TiCoNi2 in No. 38 was studied in r2SCAN, where its average energy of a set of vacancies equals 1.92 eV.